[Boltzmann transport at a constant relaxation time (r2SCAN's bands fitted to HSE06's, with spin-orbit coupling)] strontium phosphide (#122), temperature: 600, bands: hse06, doping: 20: Seebeck coefficient with 10²⁰ electrons per cm³ at 600 K from the bands alone = -115 μV/K, conductivity mass with 10²⁰ electrons per cm³ at 600 K = 0.81 mₑ, complexity factor with 10²⁰ electrons per cm³ at 600 K = 0.4, peak power factor with electrons at 600 K for 10 fs = 4.8 μW/(cm K²), peak power factor with electrons at 600 K for 10 fs along the best axis = 10.1 μW/(cm K²), ratio of the best axis's peak power factor with electrons at 600 K to the worst axis's at that doping = 5.3